First-principles data

A B–N defect pair (B_{Mg}–N_{O}) in magnesia (MgO) (Fm-3m, cubic) (charge -1, spin 1/2, about Cs symmetry, nucleus: Mg with 5 O at 2.02 to 2.15 Å, 1 N at 2.09 Å and 1 B at 2.38 Å, 2.38 Å from the atom with the most spin) was studied in DD-PBE0 on HSE06 geometries (remark: this charge is never the stable one; the isotropic part lacks core polarization), where its ²⁵Mg isotropic hyperfine coupling constant equals -5.16 MHz and its axial component b of the ²⁵Mg hyperfine tensor (A∥ = A_iso + 2b) equals -0.15 MHz.